Relaxed structures from a DFT study of the etch step (*NH)SiF3 + HCl(g) → *NH2 + SiClF3(g) (HCl breaking the last Si-N back bond) on α-cristobalite SiO2(101) with 4.9 single silanols per nm²

They can include metastable forms, forms that only their symmetry keeps from distorting, and reference structures, such as a clean host or a free molecule. Many lattices were held, and may come from another functional. Learned potentials proposed many of the starting structures, and made any amorphous part.

A slab (1 Cl, 3 F, 17 H, 1 N, 63 O and 33 Si atoms), relaxed in r2SCAN+rVV10 with the first 40 atoms held:
118
Lattice="12.8567 0 0 -2.0524 12.6918 0 0 0 27.5" pbc="T T F"
H 7.08 2.814 6
H 3.353 5.987 6
H -0.375 9.16 6
H 8.755 12.333 6
H 1.73 0.184 6.474
H 10.859 3.357 6.474
H 7.132 6.53 6.474
H 3.405 9.703 6.474
O 5.86 1.102 7.332
O 2.133 4.275 7.332
O 11.262 7.448 7.332
O 7.535 10.621 7.332
Si 6.589 2.542 7.355
Si 2.862 5.715 7.355
Si -0.866 8.888 7.355
Si 8.264 12.061 7.355
Si 2.254 0.295 7.843
O 9.267 0.518 7.773
Si 11.383 3.467 7.843
O 5.539 3.691 7.773
Si 7.656 6.64 7.843
O 1.812 6.864 7.773
Si 3.929 9.813 7.843
O 10.941 10.037 7.773
O 0 2.816 7.898
O 9.129 5.989 7.898
O 5.402 9.162 7.898
O 1.675 12.335 7.898
Si 5.232 0.017 8.345
O 2.383 1.84 8.29
Si 1.505 3.19 8.345
O 11.512 5.013 8.29
Si 10.634 6.363 8.345
O 7.785 8.186 8.29
Si 6.907 9.536 8.345
O 4.058 11.358 8.29
O 7.806 2.577 8.414
O 4.078 5.75 8.414
O 0.351 8.923 8.414
O 9.481 12.096 8.414
Si 9.108 1.721 8.855
O 10.41 2.676 8.866
Si 5.38 4.893 8.851
O 6.68 5.851 8.865
Si 1.65 8.064 8.851
O 2.951 9.023 8.868
Si 10.779 11.237 8.852
O -0.772 12.191 8.868
O 5.213 0.653 9.825
O 1.534 3.829 9.826
O 10.67 7.016 9.818
O 6.918 10.181 9.828
O 5.203 4.311 10.347
O 1.453 7.47 10.341
O 10.567 10.66 10.347
O 8.935 1.162 10.366
O 9.21 5.349 11.214
O 5.438 8.55 11.249
Si 4.564 0.448 11.285
O 0.113 2.149 11.251
Si 0.873 3.581 11.272
Si 9.995 6.765 11.255
Si 6.257 9.945 11.278
O 1.724 11.724 11.327
O 3.575 1.67 11.632
O -0.165 4.777 11.597
O 8.971 7.969 11.585
O 5.264 11.171 11.641
Si 9.434 1.39 11.894
Si 5.689 4.55 11.875
Si 1.934 7.674 11.874
Si 11.052 10.848 11.881
O 10.896 0.766 12.146
O 7.158 3.935 12.133
O 3.408 7.068 12.114
O -0.338 10.202 12.094
O 5.817 6.124 12.215
O 2.045 9.245 12.241
O 9.546 2.953 12.272
O -1.657 12.407 12.269
O 5.776 0.481 12.353
Si 12.451 1.113 12.393
O 2.02 3.626 12.41
Si 8.702 4.326 12.372
O 11.152 6.779 12.386
Si 4.947 7.475 12.369
O 7.419 9.942 12.404
Si 1.196 10.612 12.378
Si -0.391 5.903 12.743
Si 5.045 12.346 12.733
Si 3.363 2.801 12.785
O 4.633 3.799 12.837
O 0.886 6.895 12.831
Si 8.738 9.069 12.753
O 10.006 10.073 12.843
O 8.381 0.612 12.854
O 8.93 5.042 13.819
O 5.14 8.124 13.846
O 1.475 11.273 13.842
O -0.164 1.784 13.855
H 0.735 1.725 14.209
O 3.046 2.136 14.226
H 9.829 4.974 14.177
O -0.75 5.192 14.163
H 6.03 8.082 14.22
O 8.405 8.323 14.159
H 3.769 11.138 14.188
H 8.719 7.416 14.267
N 4.672 11.611 14.295
H -0.336 4.343 14.357
H 5.334 10.874 14.542
H 1.234 10.796 14.642
H 3.77 1.692 14.689
F 5.562 0.987 15.102
Si 6.473 0.044 16.044
F 8.063 0.138 15.976
Cl 3.504 11.048 16.821
F 6.296 0.945 17.36

A slab (1 Cl, 3 F, 17 H, 1 N, 63 O and 33 Si atoms), relaxed in r2SCAN+rVV10 with the first 40 atoms held:
118
Lattice="12.8567 0 0 -2.0524 12.6918 0 0 0 27.5" pbc="T T F"
H 7.08 2.814 6
H 3.353 5.987 6
H -0.375 9.16 6
H 8.755 12.333 6
H 1.73 0.184 6.474
H 10.859 3.357 6.474
H 7.132 6.53 6.474
H 3.405 9.703 6.474
O 5.86 1.102 7.332
O 2.133 4.275 7.332
O 11.262 7.448 7.332
O 7.535 10.621 7.332
Si 6.589 2.542 7.355
Si 2.862 5.715 7.355
Si -0.866 8.888 7.355
Si 8.264 12.061 7.355
Si 2.254 0.295 7.843
O 9.267 0.518 7.773
Si 11.383 3.467 7.843
O 5.539 3.691 7.773
Si 7.656 6.64 7.843
O 1.812 6.864 7.773
Si 3.929 9.813 7.843
O 10.941 10.037 7.773
O 0 2.816 7.898
O 9.129 5.989 7.898
O 5.402 9.162 7.898
O 1.675 12.335 7.898
Si 5.232 0.017 8.345
O 2.383 1.84 8.29
Si 1.505 3.19 8.345
O 11.512 5.013 8.29
Si 10.634 6.363 8.345
O 7.785 8.186 8.29
Si 6.907 9.536 8.345
O 4.058 11.358 8.29
O 7.806 2.577 8.414
O 4.078 5.75 8.414
O 0.351 8.923 8.414
O 9.481 12.096 8.414
Si 9.109 1.721 8.853
O 10.41 2.677 8.866
Si 5.379 4.893 8.852
O 6.68 5.85 8.864
Si 1.65 8.063 8.851
O 2.951 9.023 8.867
Si 10.779 11.237 8.852
O -0.772 12.19 8.868
O 5.216 0.649 9.828
O 1.535 3.835 9.823
O 10.671 7.013 9.819
O 6.911 10.18 9.829
O 5.198 4.309 10.347
O 1.451 7.469 10.34
O 10.568 10.654 10.344
O 8.941 1.156 10.36
O 0.13 2.141 11.242
O 9.21 5.345 11.215
Si 4.576 0.44 11.292
Si 0.878 3.578 11.27
Si 9.998 6.759 11.257
O 5.453 8.536 11.257
Si 6.261 9.936 11.284
O 1.743 11.712 11.336
O 3.58 1.655 11.643
O -0.166 4.766 11.602
O 8.977 7.964 11.588
O 5.261 11.153 11.662
Si 9.45 1.384 11.884
Si 5.693 4.537 11.874
Si 1.939 7.664 11.871
Si 11.063 10.84 11.874
O 10.913 0.759 12.131
O 7.162 3.916 12.113
O 3.413 7.054 12.098
O -0.328 10.189 12.079
O 5.822 6.109 12.223
O 2.054 9.233 12.246
O 9.558 2.947 12.262
O -1.639 12.399 12.261
O 5.788 0.474 12.359
Si 12.468 1.104 12.383
O 2.031 3.628 12.401
Si 8.703 4.313 12.364
O 11.155 6.77 12.388
Si 4.949 7.46 12.37
O 7.431 9.943 12.402
Si 1.204 10.598 12.378
Si -0.388 5.895 12.747
Si 5.06 12.344 12.74
O 8.399 0.605 12.841
Si 3.364 2.794 12.787
O 4.644 3.781 12.84
O 0.891 6.885 12.828
Si 8.748 9.068 12.753
O 10.019 10.068 12.841
O -0.149 1.775 13.846
O 8.914 5.021 13.818
O 1.461 11.252 13.85
O 5.123 8.107 13.85
H 0.752 1.722 14.198
O 3.027 2.139 14.228
H 9.796 4.921 14.205
O -0.742 5.192 14.171
H 6.009 8.072 14.234
O 8.414 8.332 14.163
H 8.738 7.43 14.284
H 3.848 11.13 14.267
N 4.728 11.651 14.33
H -0.314 4.354 14.379
H 1.172 10.777 14.634
H 5.432 10.963 14.596
H 3.74 1.681 14.694
F 5.458 0.941 15.114
F 8.086 0.435 15.837
Si 6.529 0.168 16.04
Cl 3.829 11.134 16.973
F 6.342 1.131 17.31

A slab (1 Cl, 3 F, 17 H, 1 N, 63 O and 33 Si atoms), relaxed in r2SCAN+rVV10 with the first 40 atoms held:
118
Lattice="12.8567 0 0 -2.0524 12.6918 0 0 0 27.5" pbc="T T F"
H 7.08 2.814 6
H 3.353 5.987 6
H -0.375 9.16 6
H 8.755 12.333 6
H 1.73 0.184 6.474
H 10.859 3.357 6.474
H 7.132 6.53 6.474
H 3.405 9.703 6.474
O 5.86 1.102 7.332
O 2.133 4.275 7.332
O 11.262 7.448 7.332
O 7.535 10.621 7.332
Si 6.589 2.542 7.355
Si 2.862 5.715 7.355
Si -0.866 8.888 7.355
Si 8.264 12.061 7.355
Si 2.254 0.295 7.843
O 9.267 0.518 7.773
Si 11.383 3.467 7.843
O 5.539 3.691 7.773
Si 7.656 6.64 7.843
O 1.812 6.864 7.773
Si 3.929 9.813 7.843
O 10.941 10.037 7.773
O 0 2.816 7.898
O 9.129 5.989 7.898
O 5.402 9.162 7.898
O 1.675 12.335 7.898
Si 5.232 0.017 8.345
O 2.383 1.84 8.29
Si 1.505 3.19 8.345
O 11.512 5.013 8.29
Si 10.634 6.363 8.345
O 7.785 8.186 8.29
Si 6.907 9.536 8.345
O 4.058 11.358 8.29
O 7.806 2.577 8.414
O 4.078 5.75 8.414
O 0.351 8.923 8.414
O 9.481 12.096 8.414
Si 10.777 11.237 8.85
Si 9.109 1.721 8.851
O 10.409 2.679 8.864
Si 5.379 4.892 8.852
O 6.68 5.849 8.864
Si 1.65 8.065 8.853
O 2.952 9.021 8.867
O -0.773 12.189 8.868
O 5.234 0.623 9.845
O 1.531 3.844 9.817
O 10.667 7.019 9.817
O 6.924 10.168 9.828
O 5.196 4.307 10.347
O 1.447 7.486 10.349
O 10.546 10.658 10.34
O 8.943 1.152 10.353
O 0.13 2.142 11.231
O 9.189 5.364 11.209
Si 4.601 0.416 11.315
Si 0.871 3.582 11.259
Si 9.985 6.773 11.252
O 5.435 8.568 11.286
Si 6.251 9.968 11.278
O 1.727 11.709 11.344
O 3.612 1.652 11.645
O -0.177 4.766 11.594
O 8.97 7.981 11.585
O 5.277 11.215 11.589
Si 9.44 1.392 11.878
Si 5.685 4.548 11.874
Si 1.925 7.675 11.885
Si 11.049 10.843 11.866
O -0.348 10.178 12.046
O 10.905 0.769 12.136
O 7.153 3.927 12.127
O 3.399 7.065 12.11
O 9.561 2.964 12.229
O 5.808 6.123 12.206
O 2.03 9.238 12.289
O -1.647 12.402 12.255
O 5.769 0.416 12.431
Si 12.462 1.109 12.374
O 2.033 3.635 12.379
Si 8.698 4.321 12.356
O 11.142 6.773 12.385
Si 4.936 7.473 12.379
O 7.421 9.966 12.399
Si 1.174 10.605 12.385
Si -0.403 5.893 12.738
Si 8.732 9.086 12.747
O 8.386 0.644 12.843
Si 3.362 2.798 12.767
O 4.636 3.792 12.847
O 0.876 6.881 12.831
O 10.008 10.081 12.844
Si 5.082 12.311 12.782
O -0.147 1.787 13.835
O 8.923 5.013 13.816
O 5.101 8.078 13.878
O 1.347 11.275 13.86
H 0.766 1.759 14.161
O 2.98 2.147 14.206
H 9.827 4.96 14.163
O -0.765 5.179 14.157
H 6.007 8.156 14.207
O 8.392 8.35 14.159
H -0.369 4.318 14.337
H 8.706 7.444 14.274
N 4.945 11.605 14.332
H 4.293 10.83 14.395
H 3.641 1.591 14.635
H 1.083 10.757 14.625
H 5.827 11.307 14.734
F 5.352 1.067 15.376
F 7.707 0.687 16.436
Si 6.161 0.518 16.612
Cl 3.533 11.37 17.171
F 5.766 1.48 17.793

A slab (1 Cl, 3 F, 17 H, 1 N, 63 O and 33 Si atoms), relaxed in r2SCAN+rVV10 with the first 40 atoms held:
118
Lattice="12.8567 0 0 -2.0524 12.6918 0 0 0 27.5" pbc="T T F"
H 7.08 2.814 6
H 3.353 5.987 6
H -0.375 9.16 6
H 8.755 12.333 6
H 1.73 0.184 6.474
H 10.859 3.357 6.474
H 7.132 6.53 6.474
H 3.405 9.703 6.474
O 5.86 1.102 7.332
O 2.133 4.275 7.332
O 11.262 7.448 7.332
O 7.535 10.621 7.332
Si 6.589 2.542 7.355
Si 2.862 5.715 7.355
Si -0.866 8.888 7.355
Si 8.264 12.061 7.355
Si 2.254 0.295 7.843
O 9.267 0.518 7.773
Si 11.383 3.467 7.843
O 5.539 3.691 7.773
Si 7.656 6.64 7.843
O 1.812 6.864 7.773
Si 3.929 9.813 7.843
O 10.941 10.037 7.773
O 0 2.816 7.898
O 9.129 5.989 7.898
O 5.402 9.162 7.898
O 1.675 12.335 7.898
Si 5.232 0.017 8.345
O 2.383 1.84 8.29
Si 1.505 3.19 8.345
O 11.512 5.013 8.29
Si 10.634 6.363 8.345
O 7.785 8.186 8.29
Si 6.907 9.536 8.345
O 4.058 11.358 8.29
O 7.806 2.577 8.414
O 4.078 5.75 8.414
O 0.351 8.923 8.414
O 9.481 12.096 8.414
Si 9.104 1.719 8.854
O 10.408 2.674 8.866
Si 5.377 4.892 8.852
O 6.682 5.846 8.867
Si 1.651 8.065 8.855
O 2.954 9.02 8.866
Si 10.782 11.239 8.855
O -0.774 12.196 8.866
O 5.259 0.677 9.81
O 1.533 3.823 9.83
O 10.656 6.993 9.83
O 6.905 10.184 9.824
O 5.164 4.315 10.346
O 8.904 1.145 10.353
O 1.46 7.492 10.355
O 10.602 10.672 10.36
Si 4.591 0.414 11.247
O 0.058 2.164 11.233
O 5.488 8.49 11.241
O 1.769 11.678 11.212
Si 0.858 3.574 11.269
O 9.204 5.33 11.259
Si 9.988 6.748 11.273
Si 6.247 9.923 11.272
O 3.55 1.606 11.576
O -0.153 4.79 11.6
O 8.972 7.959 11.602
O 5.202 11.098 11.643
Si 9.373 1.341 11.892
Si 5.644 4.513 11.879
Si 1.932 7.702 11.892
Si 11.072 10.881 11.899
O 10.851 0.739 12.127
O 7.12 3.904 12.093
O 3.403 7.088 12.141
O -0.306 10.293 12.158
O 9.49 2.905 12.287
O 5.771 6.073 12.273
O 2.052 9.266 12.27
O -1.681 12.447 12.287
O 5.762 0.466 12.356
Si 12.391 1.131 12.375
O 2.005 3.569 12.413
Si 8.656 4.283 12.377
O 11.146 6.77 12.403
Si 4.952 7.46 12.381
O 7.427 9.958 12.379
Si 1.248 10.663 12.375
Si 3.339 2.71 12.744
Si 8.743 9.092 12.741
O 8.338 0.537 12.839
O 4.594 3.728 12.83
Si -0.385 5.907 12.753
O 0.879 6.913 12.838
O 10.02 10.081 12.835
Si 4.991 12.25 12.771
O -0.258 1.834 13.835
O 5.178 8.144 13.843
O 1.521 11.379 13.815
O 8.836 4.957 13.855
H 6.097 8.173 14.147
H 2.462 11.35 14.092
H 3.29 1.011 14.196
H 0.636 1.771 14.199
O 3.059 1.951 14.16
H 9.733 4.917 14.215
O -0.722 5.175 14.168
O 8.384 8.377 14.161
N 4.577 11.467 14.233
H -0.382 4.28 14.291
H 8.751 7.5 14.32
H 4.872 10.5 14.331
F 6.723 2.351 14.551
H 4.686 11.952 15.114
Si 6.737 2.436 16.113
F 6.504 0.973 16.647
F 8.155 2.897 16.587
Cl 5.318 3.658 16.787

A slab (1 Cl, 3 F, 17 H, 1 N, 63 O and 33 Si atoms), relaxed in r2SCAN+rVV10 with the first 40 atoms held:
118
Lattice="12.8567 0 0 -2.0524 12.6918 0 0 0 27.5" pbc="T T F"
H 7.08 2.814 6
H 3.353 5.987 6
H -0.375 9.16 6
H 8.755 12.333 6
H 1.73 0.184 6.474
H 10.859 3.357 6.474
H 7.132 6.53 6.474
H 3.405 9.703 6.474
O 5.86 1.102 7.332
O 2.133 4.275 7.332
O 11.262 7.448 7.332
O 7.535 10.621 7.332
Si 6.589 2.542 7.355
Si 2.862 5.715 7.355
Si -0.866 8.888 7.355
Si 8.264 12.061 7.355
Si 2.254 0.295 7.843
O 9.267 0.518 7.773
Si 11.383 3.467 7.843
O 5.539 3.691 7.773
Si 7.656 6.64 7.843
O 1.812 6.864 7.773
Si 3.929 9.813 7.843
O 10.941 10.037 7.773
O 0 2.816 7.898
O 9.129 5.989 7.898
O 5.402 9.162 7.898
O 1.675 12.335 7.898
Si 5.232 0.017 8.345
O 2.383 1.84 8.29
Si 1.505 3.19 8.345
O 11.512 5.013 8.29
Si 10.634 6.363 8.345
O 7.785 8.186 8.29
Si 6.907 9.536 8.345
O 4.058 11.358 8.29
O 7.806 2.577 8.414
O 4.078 5.75 8.414
O 0.351 8.923 8.414
O 9.481 12.096 8.414
Si 9.109 1.721 8.849
O 10.409 2.679 8.864
Si 5.379 4.891 8.853
O 6.679 5.851 8.865
Si 1.65 8.065 8.852
O 2.955 9.02 8.868
Si 10.776 11.237 8.852
O -0.773 12.187 8.868
O 5.24 0.64 9.832
O 1.543 3.833 9.823
O 10.68 7.013 9.818
O 6.894 10.18 9.83
O 8.944 1.146 10.348
O 1.459 7.475 10.345
O 10.535 10.656 10.339
O 5.196 4.31 10.351
O 0.168 2.111 11.238
O 9.222 5.327 11.195
Si 4.619 0.411 11.303
Si 0.9 3.555 11.273
Si 10.009 6.741 11.253
O 5.497 8.506 11.281
Si 6.281 9.928 11.298
O 1.783 11.686 11.325
O 3.601 1.616 11.649
O -0.153 4.732 11.615
O 8.983 7.937 11.595
O 5.256 11.103 11.721
Si 9.462 1.371 11.867
Si 5.702 4.503 11.878
Si 1.936 7.661 11.881
Si 11.081 10.815 11.855
O -0.303 10.169 11.963
O 10.928 0.743 12.1
O 7.179 3.897 12.1
O 3.415 7.046 12.108
O 9.585 2.937 12.242
Si 8.721 4.295 12.347
O 5.818 6.074 12.256
O 2.068 9.22 12.281
O -1.628 12.37 12.269
O 5.826 0.474 12.378
Si 12.481 1.077 12.372
O 2.063 3.611 12.397
O 11.166 6.743 12.384
Si 4.955 7.427 12.358
O 7.472 9.942 12.387
Si 1.206 10.588 12.369
O 8.411 0.608 12.821
Si 3.378 2.752 12.786
O 4.665 3.733 12.849
Si -0.379 5.868 12.75
O 0.899 6.86 12.829
Si 8.772 9.053 12.751
O 10.065 10.023 12.84
Si 5.087 12.309 12.792
O -0.155 1.76 13.835
O 8.929 5.005 13.8
O 1.317 11.235 13.848
O 5.118 8.073 13.865
H 0.741 1.694 14.199
O 3.014 2.096 14.224
H 9.819 4.932 14.175
O -0.738 5.167 14.175
H 6.024 8.129 14.209
O 8.393 8.323 14.157
H 8.743 7.435 14.302
H -0.344 4.307 14.362
H 4.702 10.683 14.435
N 4.856 11.683 14.367
H 3.607 1.451 14.629
H 1.615 10.65 14.558
H 3.808 8.508 14.949
F 4.93 0.32 15.72
F 7.251 1.258 15.713
Si 4.41 12.591 15.707
Cl 2.898 8.975 15.774
F 4.659 11.816 17.046

A slab (1 Cl, 3 F, 17 H, 1 N, 63 O and 33 Si atoms), relaxed in r2SCAN+rVV10 with the first 40 atoms held:
118
Lattice="12.8567 0 0 -2.0524 12.6918 0 0 0 27.5" pbc="T T F"
H 7.08 2.814 6
H 3.353 5.987 6
H -0.375 9.16 6
H 8.755 12.333 6
H 1.73 0.184 6.474
H 10.859 3.357 6.474
H 7.132 6.53 6.474
H 3.405 9.703 6.474
O 5.86 1.102 7.332
O 2.133 4.275 7.332
O 11.262 7.448 7.332
O 7.535 10.621 7.332
Si 6.589 2.542 7.355
Si 2.862 5.715 7.355
Si -0.866 8.888 7.355
Si 8.264 12.061 7.355
Si 2.254 0.295 7.843
O 9.267 0.518 7.773
Si 11.383 3.467 7.843
O 5.539 3.691 7.773
Si 7.656 6.64 7.843
O 1.812 6.864 7.773
Si 3.929 9.813 7.843
O 10.941 10.037 7.773
O 0 2.816 7.898
O 9.129 5.989 7.898
O 5.402 9.162 7.898
O 1.675 12.335 7.898
Si 5.232 0.017 8.345
O 2.383 1.84 8.29
Si 1.505 3.19 8.345
O 11.512 5.013 8.29
Si 10.634 6.363 8.345
O 7.785 8.186 8.29
Si 6.907 9.536 8.345
O 4.058 11.358 8.29
O 7.806 2.577 8.414
O 4.078 5.75 8.414
O 0.351 8.923 8.414
O 9.481 12.096 8.414
Si 9.11 1.722 8.846
Si 10.772 11.235 8.85
O 10.41 2.678 8.865
Si 5.379 4.894 8.854
O 6.681 5.849 8.864
Si 1.65 8.065 8.857
O 2.954 9.022 8.866
O -0.773 12.184 8.868
O 1.537 3.831 9.823
O 10.671 7.021 9.815
O 6.937 10.183 9.82
O 5.244 0.594 9.863
O 8.942 1.15 10.348
O 10.49 10.652 10.326
O 5.202 4.32 10.355
O 1.462 7.495 10.357
O 0.167 2.105 11.241
O 9.225 5.334 11.194
O 5.468 8.511 11.217
Si 4.611 0.368 11.334
Si 0.897 3.55 11.273
Si 10.007 6.751 11.255
Si 6.278 9.911 11.258
O 1.754 11.662 11.377
O -0.156 4.725 11.623
O 8.973 7.936 11.612
O 5.27 11.13 11.607
O 3.646 1.61 11.689
Si 11.045 10.799 11.838
Si 9.474 1.388 11.859
Si 5.704 4.538 11.882
Si 1.937 7.677 11.898
O -0.354 10.115 11.898
O 10.926 0.747 12.106
O 7.178 3.92 12.112
O 3.42 7.076 12.113
O 9.581 2.948 12.242
O -1.633 12.354 12.241
O 5.82 6.106 12.254
O 2.035 9.233 12.325
Si 12.487 1.063 12.371
O 2.069 3.602 12.384
Si 8.722 4.311 12.352
O 11.17 6.748 12.378
Si 4.96 7.469 12.361
O 7.431 9.922 12.384
Si 1.114 10.565 12.395
O 5.788 0.345 12.465
Si -0.379 5.871 12.749
Si 5.131 12.274 12.734
O 8.405 0.628 12.816
Si 3.393 2.772 12.797
O 0.905 6.849 12.83
Si 8.745 9.056 12.763
O 10.026 10.037 12.838
O 4.67 3.765 12.852
O -0.145 1.73 13.838
O 8.944 5.011 13.806
O 5.166 8.174 13.818
O 0.942 11.133 13.889
H 0.745 1.651 14.211
O 3.028 2.148 14.247
H 9.846 4.959 14.159
O -0.758 5.179 14.174
H 6.061 8.119 14.185
O 8.369 8.339 14.175
H 8.734 7.462 14.341
H 4.816 10.555 14.29
N 5.136 11.527 14.312
H -0.332 4.343 14.395
H 1.628 11.54 14.435
H 3.683 1.61 14.715
F 7.874 11.53 14.763
H 3.899 12.23 15.155
Si 6.453 11.73 15.396
Cl 4.912 0.029 15.898
F 8.45 0.485 15.993
F 6.279 10.675 16.542

A slab (1 Cl, 3 F, 17 H, 1 N, 63 O and 33 Si atoms), relaxed in r2SCAN+rVV10 with the first 40 atoms held:
118
Lattice="12.8567 0 0 -2.0524 12.6918 0 0 0 27.5" pbc="T T F"
H 7.08 2.814 6
H 3.353 5.987 6
H -0.375 9.16 6
H 8.755 12.333 6
H 1.73 0.184 6.474
H 10.859 3.357 6.474
H 7.132 6.53 6.474
H 3.405 9.703 6.474
O 5.86 1.102 7.332
O 2.133 4.275 7.332
O 11.262 7.448 7.332
O 7.535 10.621 7.332
Si 6.589 2.542 7.355
Si 2.862 5.715 7.355
Si -0.866 8.888 7.355
Si 8.264 12.061 7.355
Si 2.254 0.295 7.843
O 9.267 0.518 7.773
Si 11.383 3.467 7.843
O 5.539 3.691 7.773
Si 7.656 6.64 7.843
O 1.812 6.864 7.773
Si 3.929 9.813 7.843
O 10.941 10.037 7.773
O 0 2.816 7.898
O 9.129 5.989 7.898
O 5.402 9.162 7.898
O 1.675 12.335 7.898
Si 5.232 0.017 8.345
O 2.383 1.84 8.29
Si 1.505 3.19 8.345
O 11.512 5.013 8.29
Si 10.634 6.363 8.345
O 7.785 8.186 8.29
Si 6.907 9.536 8.345
O 4.058 11.358 8.29
O 7.806 2.577 8.414
O 4.078 5.75 8.414
O 0.351 8.923 8.414
O 9.481 12.096 8.414
Si 9.11 1.722 8.849
O 10.409 2.678 8.864
Si 5.378 4.893 8.854
O 6.68 5.848 8.864
Si 1.65 8.064 8.853
O 2.953 9.021 8.867
Si 10.776 11.237 8.851
O -0.772 12.187 8.868
O 1.533 3.839 9.818
O 10.671 7.019 9.816
O 6.919 10.175 9.825
O 5.245 0.619 9.85
O 1.449 7.484 10.349
O 10.531 10.657 10.338
O 8.945 1.155 10.352
O 5.191 4.316 10.353
O 0.152 2.116 11.232
O 9.206 5.344 11.194
O 5.455 8.513 11.242
Si 4.602 0.383 11.314
Si 0.885 3.56 11.264
Si 9.996 6.757 11.252
Si 6.26 9.918 11.27
O 1.747 11.667 11.3
O -0.169 4.736 11.608
O 8.973 7.953 11.598
O 5.254 11.137 11.619
O 3.613 1.606 11.67
Si 9.454 1.395 11.872
Si 5.685 4.529 11.883
Si 1.925 7.666 11.887
Si 11.041 10.823 11.864
O -0.353 10.156 12.014
O 10.912 0.767 12.133
O 7.161 3.918 12.111
O 3.403 7.061 12.108
O 9.563 2.958 12.25
O 5.8 6.097 12.256
O 2.025 9.226 12.3
O -1.65 12.378 12.267
O 5.771 0.366 12.442
Si 12.472 1.092 12.38
O 2.056 3.615 12.374
Si 8.702 4.32 12.351
O 11.154 6.751 12.381
Si 4.941 7.46 12.372
O 7.423 9.927 12.387
Si 1.163 10.592 12.361
Si -0.395 5.871 12.744
O 8.384 0.631 12.819
Si 3.368 2.763 12.786
O 4.652 3.746 12.849
O 0.885 6.858 12.83
Si 8.735 9.06 12.761
O 10.012 10.051 12.845
Si 5.1 12.28 12.754
O -0.136 1.78 13.835
O 8.918 5.035 13.801
O 5.118 8.138 13.842
O 1.321 11.317 13.805
H 0.776 1.753 14.165
O 2.967 2.135 14.224
H 9.813 4.971 14.166
O -0.761 5.165 14.166
H 6.015 8.133 14.205
O 8.385 8.32 14.167
H 8.688 7.409 14.273
N 5.087 11.572 14.328
H -0.371 4.303 14.351
H 4.648 10.652 14.372
H 0.939 10.918 14.59
H 3.593 1.572 14.707
F 7.803 11.491 14.829
H 3.673 12.527 15.3
Si 6.374 11.759 15.428
F 8.442 0.529 15.996
Cl 4.936 0.441 16.156
F 6.161 10.745 16.608

A slab (1 Cl, 3 F, 17 H, 1 N, 63 O and 33 Si atoms), relaxed in r2SCAN+rVV10 with the first 40 atoms held:
118
Lattice="12.8567 0 0 -2.0524 12.6918 0 0 0 27.5" pbc="T T F"
H 7.08 2.814 6
H 3.353 5.987 6
H -0.375 9.16 6
H 8.755 12.333 6
H 1.73 0.184 6.474
H 10.859 3.357 6.474
H 7.132 6.53 6.474
H 3.405 9.703 6.474
O 5.86 1.102 7.332
O 2.133 4.275 7.332
O 11.262 7.448 7.332
O 7.535 10.621 7.332
Si 6.589 2.542 7.355
Si 2.862 5.715 7.355
Si -0.866 8.888 7.355
Si 8.264 12.061 7.355
Si 2.254 0.295 7.843
O 9.267 0.518 7.773
Si 11.383 3.467 7.843
O 5.539 3.691 7.773
Si 7.656 6.64 7.843
O 1.812 6.864 7.773
Si 3.929 9.813 7.843
O 10.941 10.037 7.773
O 0 2.816 7.898
O 9.129 5.989 7.898
O 5.402 9.162 7.898
O 1.675 12.335 7.898
Si 5.232 0.017 8.345
O 2.383 1.84 8.29
Si 1.505 3.19 8.345
O 11.512 5.013 8.29
Si 10.634 6.363 8.345
O 7.785 8.186 8.29
Si 6.907 9.536 8.345
O 4.058 11.358 8.29
O 7.806 2.577 8.414
O 4.078 5.75 8.414
O 0.351 8.923 8.414
O 9.481 12.096 8.414
Si 10.776 11.237 8.85
Si 9.108 1.719 8.854
O 10.408 2.678 8.865
Si 5.379 4.892 8.853
O 6.681 5.849 8.865
Si 1.65 8.066 8.853
O 2.953 9.021 8.868
O -0.773 12.188 8.868
O 5.234 0.64 9.834
O 1.542 3.831 9.823
O 10.664 7.011 9.821
O 6.925 10.184 9.821
O 10.534 10.655 10.335
O 8.935 1.146 10.354
O 5.193 4.318 10.352
O 1.461 7.492 10.357
O 0.113 2.149 11.243
O 9.212 5.342 11.227
O 5.461 8.536 11.24
Si 4.604 0.435 11.305
Si 0.881 3.573 11.266
Si 9.991 6.759 11.261
Si 6.263 9.945 11.268
O 1.757 11.715 11.34
O 3.6 1.654 11.638
O -0.146 4.783 11.585
O 8.973 7.961 11.603
O 5.26 11.158 11.623
Si 9.426 1.365 11.885
Si 5.682 4.543 11.882
Si 1.943 7.704 11.887
Si 11.056 10.838 11.856
O -0.333 10.185 11.998
O 10.898 0.753 12.132
O 7.152 3.926 12.125
O 3.413 7.097 12.14
O 5.803 6.114 12.238
O -1.648 12.399 12.244
O 9.542 2.934 12.253
O 2.031 9.257 12.307
O 5.799 0.48 12.393
Si 12.452 1.099 12.377
O 2.031 3.624 12.399
Si 8.698 4.303 12.37
O 11.159 6.771 12.386
Si 4.963 7.484 12.375
O 7.43 9.954 12.387
Si 1.173 10.63 12.388
Si -0.387 5.894 12.733
O 8.376 0.594 12.841
Si 3.363 2.784 12.781
O 4.633 3.783 12.849
O 0.887 6.907 12.848
Si 8.742 9.084 12.752
O 10.024 10.067 12.838
Si 5.05 12.287 12.768
O -0.158 1.768 13.842
O 8.918 4.992 13.831
O 5.19 8.155 13.842
O 1.295 11.315 13.852
H 0.747 1.707 14.184
O 3.002 2.12 14.215
H 9.813 4.925 14.193
O -0.72 5.19 14.161
H 6.095 8.107 14.186
O 8.37 8.368 14.166
H 5.04 10.501 14.246
N 4.776 11.485 14.252
H -0.308 4.34 14.356
H 8.786 7.521 14.365
H 0.653 7.894 14.537
H 3.638 1.514 14.617
H 1.105 10.738 14.606
F 5.23 0.632 15.356
Cl 0.316 8.627 15.549
Si 3.979 11.986 15.638
F 2.975 10.901 16.18
F 4.936 12.311 16.842
